Relaxed structures from a DFT study of Al on Hf's site next to W on Hf's site in HfO2 (P21/c)

They can include metastable forms and reference structures, such as a clean host or a free molecule. Learned potentials proposed many of the starting structures, and made any amorphous part.

A periodic cell (AlHf46O96W, charge +1), relaxed in r2SCAN:
144
Lattice="-4.2421 10.3633 -5.2226 4.2421 10.3633 5.2226 11.0983 -5.1817 -5.2226" pbc="T T T"
W 7.742 7.457 -8.909
O 6.125 6.724 -8.256
O 6.708 9.1 -7.713
O 6.644 4.181 -7.626
O 8.318 6.835 -7.132
O 8.492 1.732 -7.029
O 3.408 6.87 -7.047
Hf 5.145 2.867 -6.745
Hf -0.033 7.989 -6.743
Hf 5.124 7.968 -6.735
Hf 7.328 0.226 -6.297
Hf 2.202 5.403 -6.31
Hf 2.215 10.575 -6.31
Hf 7.309 10.578 -6.303
Al 7.376 5.225 -6.085
O 9.089 -0.862 -6.013
O 3.9 4.281 -6.01
O 8.988 4.315 -6.023
O -1.213 9.505 -5.983
O 3.917 9.472 -6.009
O 9.01 9.458 -6.021
O 5.848 6.412 -5.499
O 10.938 -3.866 -5.368
O 5.759 1.348 -5.339
O 10.868 1.306 -5.332
O 0.629 6.516 -5.336
O 10.833 6.513 -5.349
O 0.613 11.688 -5.331
O 5.747 11.69 -5.324
O 10.846 11.693 -5.347
O 6.302 3.86 -5.106
O 1.109 9.026 -5.094
O 6.22 9.001 -5.108
O 8.071 6.037 -4.49
O 8.077 0.876 -4.413
O 2.974 6.076 -4.438
O 2.93 11.231 -4.404
O 8.06 11.226 -4.411
O -2.223 11.334 -4.383
Hf 4.694 4.969 -4.172
Hf 9.776 -0.232 -4.099
Hf 9.766 4.957 -4.139
Hf -0.408 10.126 -4.117
Hf 4.663 10.141 -4.124
Hf 9.782 10.158 -4.125
Hf 9.776 15.343 -4.129
Hf 6.916 7.523 -3.759
Hf 6.89 2.373 -3.698
Hf 11.979 2.371 -3.692
Hf 1.771 7.541 -3.7
Hf 11.984 7.557 -3.703
Hf 1.755 12.734 -3.701
Hf 6.894 12.737 -3.685
Hf 12.004 12.757 -3.699
O 8.555 -1.664 -3.379
O 3.484 3.482 -3.411
O 8.604 3.461 -3.397
O 3.472 8.649 -3.403
O 8.614 8.632 -3.429
O -1.643 8.688 -3.401
O -1.813 13.758 -3.413
O 3.452 13.846 -3.404
O 8.632 13.825 -3.424
O 5.324 6.457 -2.784
O 10.416 1.249 -2.71
O 5.312 1.259 -2.725
O 0.191 6.447 -2.728
O 10.426 6.439 -2.729
O 0.146 11.619 -2.728
O 5.305 11.636 -2.723
O 10.44 11.671 -2.73
O 5.301 16.812 -2.719
O 5.782 -1.259 -2.484
O 0.671 3.927 -2.455
O 5.799 3.93 -2.5
O 10.922 3.914 -2.489
O 0.684 9.111 -2.501
O 5.803 9.118 -2.505
O 10.916 9.129 -2.492
O 0.546 14.258 -2.508
O 5.788 14.292 -2.491
O 2.513 1.701 -1.812
O 7.626 1.714 -1.794
O 12.733 1.713 -1.799
O 2.52 6.876 -1.807
O 7.633 6.883 -1.839
O 12.739 6.902 -1.808
O 2.479 12.095 -1.803
O 7.646 12.094 -1.808
O 2.492 17.262 -1.805
Hf -0.894 2.794 -1.532
Hf 4.23 2.804 -1.534
Hf 9.343 2.805 -1.508
Hf -0.915 8.016 -1.505
Hf 4.248 7.996 -1.539
Hf 9.337 7.991 -1.525
Hf -0.964 13.12 -1.503
Hf 4.215 13.177 -1.519
Hf 1.323 0.19 -1.155
Hf 1.343 5.417 -1.091
Hf 6.454 5.397 -1.104
Hf 11.55 5.398 -1.088
Hf 1.326 10.58 -1.09
Hf 6.457 10.598 -1.103
Hf 1.3 15.751 -1.096
O 3.023 4.275 -0.776
O 8.158 4.304 -0.794
O 13.292 4.325 -0.807
O 3.04 9.486 -0.817
O 8.161 9.486 -0.803
O 3.019 14.675 -0.801
O 4.85 6.482 -0.128
O 9.981 6.518 -0.115
O 4.869 11.697 -0.123
O 5.352 3.841 0.119
O 10.48 3.85 0.124
O 0.229 9.02 0.11
O 5.356 9.014 0.103
O 10.483 9.038 0.117
O 0.231 14.201 0.109
O 5.34 14.22 0.13
O 0.255 19.398 0.128
O 0.282 3.696 0.243
O 2.059 6.024 0.825
O 7.189 6.066 0.789
O 12.301 6.065 0.794
O 2.055 11.227 0.802
O 7.187 11.243 0.801
O 2.056 16.441 0.798
Hf 3.775 4.962 1.074
Hf 8.904 4.968 1.093
Hf 3.782 10.139 1.067
Hf 8.906 10.152 1.087
Hf 3.776 15.338 1.095
Hf 6.007 7.546 1.513
Hf 11.122 7.563 1.532
Hf 6.016 12.744 1.516
O 2.609 8.628 1.796
O 7.705 8.664 1.824
O 2.607 13.827 1.809
O 4.435 6.427 2.481
O 4.434 11.614 2.476
O 4.917 9.101 2.715
Hf 3.341 7.986 3.7

A periodic cell (AlHf46O96W, net moment 1 μB), relaxed in r2SCAN:
144
Lattice="-4.2421 10.3633 -5.2226 4.2421 10.3633 5.2226 11.0983 -5.1817 -5.2226" pbc="T T T"
Hf 7.777 7.533 -8.966
O 6.193 6.458 -7.989
O 6.682 3.937 -7.728
O 6.67 9.123 -7.719
O 8.499 1.718 -7.018
O 3.385 6.885 -7.023
O 8.498 6.908 -7.033
Hf 5.108 2.815 -6.756
Hf -0.041 8.022 -6.725
Hf 5.107 7.996 -6.746
Hf 7.328 0.206 -6.307
Hf 2.191 5.395 -6.306
Hf 7.318 5.408 -6.317
Hf 2.197 10.582 -6.312
Hf 7.339 10.613 -6.332
O 9.036 -0.894 -6.014
O 3.902 4.286 -6.01
O 9.043 4.319 -6.026
O -1.232 9.492 -6.005
O 3.912 9.484 -6.018
O 9.042 9.512 -6.042
O 5.749 11.705 -5.352
O 5.745 1.331 -5.34
O 10.864 1.334 -5.325
O 0.626 6.516 -5.334
O 5.74 6.507 -5.344
O 10.893 6.52 -5.329
O 0.618 11.686 -5.338
O 10.861 11.729 -5.333
O 6.23 3.847 -5.105
O 1.115 9.028 -5.103
O 6.234 9.035 -5.103
O 8.056 0.87 -4.41
O 2.93 6.036 -4.396
O 8.064 6.062 -4.425
O -2.16 11.203 -4.417
O 2.942 11.243 -4.42
O 8.064 11.251 -4.434
Hf 9.819 15.347 -4.175
Hf 9.773 -0.229 -4.13
Hf 4.63 4.921 -4.116
Hf 9.773 4.965 -4.129
Hf -0.449 10.14 -4.13
Hf 4.663 10.15 -4.138
Hf 9.773 10.154 -4.133
Hf 6.863 2.37 -3.694
Hf 12.004 2.38 -3.697
Hf 6.869 7.546 -3.702
Hf 1.757 7.551 -3.697
Hf 11.997 7.572 -3.687
Hf 1.757 12.743 -3.708
Hf 12.007 12.745 -3.703
Hf 6.892 12.756 -3.713
O 8.586 -1.712 -3.4
O 3.418 3.413 -3.394
O 8.585 3.471 -3.414
O -1.605 8.628 -3.399
O 3.467 8.662 -3.392
O 8.584 8.651 -3.421
O -1.62 13.826 -3.426
O 3.474 13.829 -3.416
O 8.616 13.845 -3.426
O 5.286 1.247 -2.723
O 10.443 1.279 -2.738
O 0.197 6.43 -2.719
O 5.288 6.426 -2.729
O 10.408 6.438 -2.726
O 0.192 11.629 -2.722
O 5.32 11.628 -2.745
O 10.432 11.621 -2.727
O 5.3 16.802 -2.721
O 5.796 -1.258 -2.49
O 0.666 3.907 -2.494
O 5.739 3.894 -2.488
O 10.918 3.93 -2.499
O 0.704 9.109 -2.478
O 5.787 9.095 -2.473
O 10.9 9.101 -2.498
O 0.678 14.314 -2.496
O 5.796 14.291 -2.499
O 2.344 1.594 -1.787
O 7.622 1.714 -1.81
O 12.775 1.767 -1.829
O 2.496 6.913 -1.789
O 7.609 6.883 -1.812
O 12.71 6.909 -1.806
O 2.502 12.083 -1.806
O 7.637 12.078 -1.83
O 2.486 17.293 -1.8
Hf 4.104 2.735 -1.527
Hf -0.871 2.759 -1.528
Hf 9.334 2.816 -1.524
Hf -0.885 7.988 -1.513
Hf 4.212 7.984 -1.517
Hf 9.329 7.979 -1.527
Hf -0.888 13.181 -1.525
Hf 4.222 13.171 -1.528
Hf 1.311 5.388 -1.091
Hf 6.414 5.378 -1.093
Hf 11.554 5.404 -1.081
Hf 1.325 10.588 -1.089
Hf 6.458 10.593 -1.11
Hf 1.326 15.777 -1.081
Al 1.465 0.146 -0.866
O 3.021 4.296 -0.797
O 8.143 4.309 -0.803
O 13.272 4.307 -0.803
O 8.142 9.465 -0.802
O 3.041 14.68 -0.815
O 3.083 9.534 -0.731
O -0.133 1.257 -0.225
O 4.852 11.635 -0.154
O 4.873 6.536 -0.118
O 9.981 6.512 -0.108
O 0.245 3.832 0.119
O 5.335 3.844 0.116
O 10.465 3.859 0.113
O 0.265 9.036 0.125
O 10.469 9.023 0.115
O 0.24 14.222 0.116
O 5.335 14.166 0.115
O 0.333 19.421 0.093
O 5.284 9.077 0.175
O 2.088 6.08 0.801
O 7.163 6.064 0.812
O 12.329 6.076 0.791
O 2.129 11.23 0.808
O 7.194 11.233 0.769
O 2.08 16.428 0.8
Hf 3.796 4.976 1.092
Hf 8.889 4.976 1.093
Hf 8.904 10.143 1.083
W 3.794 10.173 1.1
Hf 3.789 15.313 1.091
Hf 11.118 7.549 1.533
Hf 6.013 7.584 1.54
Hf 5.946 12.637 1.541
O 7.728 8.648 1.811
O 2.702 8.728 1.788
O 2.558 13.88 1.819
O 4.168 11.7 2.264
O 4.438 6.49 2.494
O 4.916 9.309 2.744
Hf 3.432 8.067 3.717

A periodic cell (AlHf46O96W, charge -1, net moment 2 μB), relaxed in r2SCAN:
144
Lattice="-4.2421 10.3633 -5.2226 4.2421 10.3633 5.2226 11.0983 -5.1817 -5.2226" pbc="T T T"
Hf 7.708 7.495 -8.9
O 6.016 6.596 -8.12
O 6.698 4.084 -7.656
O 6.664 9.128 -7.716
O 8.491 1.729 -7.026
O 8.372 6.779 -6.997
O 3.367 6.898 -7.019
Hf 5.135 7.932 -6.754
Hf 5.169 2.875 -6.74
Hf -0.018 7.983 -6.747
Hf 7.315 0.231 -6.305
Hf 2.208 5.4 -6.293
Hf 2.217 10.575 -6.306
Hf 7.302 10.577 -6.312
Al 7.46 5.294 -6.112
O 9.027 -0.868 -6.032
O 3.938 4.303 -5.96
O 9.015 4.298 -6.01
O -1.188 9.488 -6.039
O 3.926 9.485 -6.025
O 9.012 9.475 -6.017
O 10.874 -3.87 -5.387
O 5.809 6.414 -5.405
O 10.857 1.338 -5.333
O 5.748 1.367 -5.335
O 0.66 6.507 -5.327
O 10.858 6.499 -5.336
O 0.633 11.701 -5.341
O 5.747 11.688 -5.333
O 10.845 11.695 -5.337
O 6.328 3.901 -5.126
O 1.121 9.017 -5.105
O 6.23 8.988 -5.112
O 8.059 0.886 -4.42
O 3.014 6.048 -4.402
O 8.076 6.015 -4.439
O -2.164 11.228 -4.438
O 2.943 11.229 -4.405
O 8.057 11.233 -4.405
W 4.734 4.972 -4.2
Hf 9.768 -0.226 -4.124
Hf 9.782 4.953 -4.133
Hf -0.447 10.144 -4.141
Hf 4.669 10.133 -4.141
Hf 9.775 10.146 -4.13
Hf 9.79 15.37 -4.106
Hf 6.888 7.495 -3.75
Hf 6.879 2.394 -3.712
Hf 11.991 2.37 -3.695
Hf 1.783 7.54 -3.689
Hf 11.987 7.554 -3.705
Hf 1.753 12.736 -3.698
Hf 6.904 12.744 -3.68
Hf 11.994 12.77 -3.69
O 8.546 -1.671 -3.401
O 8.614 3.448 -3.404
O 3.496 3.492 -3.425
O -1.614 8.639 -3.421
O 3.48 8.647 -3.41
O 8.6 8.622 -3.435
O -1.668 13.793 -3.383
O 3.479 13.829 -3.419
O 8.617 13.853 -3.39
O 5.294 6.444 -2.755
O 5.313 1.267 -2.734
O 10.415 1.263 -2.722
O 0.194 6.433 -2.726
O 10.422 6.443 -2.726
O 0.183 11.608 -2.723
O 5.32 11.633 -2.732
O 10.426 11.66 -2.725
O 5.298 16.802 -2.721
O 5.795 3.964 -2.554
O 5.781 -1.251 -2.492
O 0.679 3.926 -2.495
O 10.921 3.922 -2.487
O 0.695 9.101 -2.495
O 5.802 9.112 -2.504
O 10.902 9.125 -2.497
O 0.65 14.261 -2.494
O 5.806 14.299 -2.486
O 2.524 1.725 -1.824
O 7.61 1.736 -1.795
O 12.731 1.716 -1.796
O 2.507 6.899 -1.791
O 7.613 6.899 -1.82
O 12.732 6.907 -1.806
O 2.507 12.085 -1.807
O 7.643 12.113 -1.793
O 2.502 17.254 -1.803
Hf -0.883 2.808 -1.524
Hf 4.226 2.828 -1.549
Hf 9.339 2.807 -1.515
Hf -0.901 8.012 -1.511
Hf 4.24 7.989 -1.53
Hf 9.33 7.992 -1.533
Hf -0.998 13.097 -1.518
Hf 4.224 13.176 -1.525
Hf 1.341 0.222 -1.107
Hf 1.321 5.395 -1.08
Hf 6.435 5.408 -1.1
Hf 11.557 5.403 -1.083
Hf 1.333 10.578 -1.092
Hf 6.457 10.598 -1.107
Hf 1.301 15.744 -1.091
O 3.029 4.291 -0.78
O 8.156 4.317 -0.81
O 13.271 4.313 -0.8
O 3.055 9.495 -0.809
O 8.168 9.504 -0.818
O 3.038 14.677 -0.806
O 4.865 6.508 -0.117
O 9.966 6.523 -0.119
O 4.879 11.704 -0.128
O 0.228 3.83 0.119
O 5.363 3.848 0.099
O 10.47 3.845 0.123
O 0.258 9.026 0.116
O 5.369 9.027 0.112
O 10.469 9.04 0.114
O 0.229 14.2 0.116
O 5.354 14.22 0.115
O 0.249 19.394 0.122
O 2.063 6.033 0.826
O 12.266 6.049 0.803
O 7.182 6.055 0.799
O 2.076 11.236 0.806
O 7.184 11.229 0.803
O 2.058 16.428 0.807
Hf 3.771 4.931 1.106
Hf 8.903 4.97 1.086
Hf 3.8 10.148 1.082
Hf 8.903 10.153 1.089
Hf 3.776 15.334 1.093
Hf 6.001 7.547 1.523
Hf 11.119 7.564 1.529
Hf 6.035 12.761 1.511
O 2.616 8.64 1.803
O 7.724 8.639 1.799
O 2.606 13.829 1.802
O 4.43 6.423 2.496
O 4.451 11.625 2.475
O 4.924 9.101 2.726
Hf 3.346 7.999 3.711
